Computed values

Within r²SCAN, Si impurity in TaN (space group P-62m) (rich limits set by the pure elements or spontaneous vacancies, ignoring other compounds) (remark: this method missed its lab check; may not be converged with the cell's size; this route is in doubt) is found to have an equilibrium activation energy for diffusion by the Ta vacancy mechanism, relative to its most stable site (Ta-rich limit) of 7.00 eV and an equilibrium Ea for Ta-vacancy-assisted diffusion from the ground-state site, N-rich of 4.30 eV.